Simulation summary

With DFT-r2SCAN, we obtain for filled skutterudite SrFe4Sb12 a net magnetization of 0.00 μB per atom.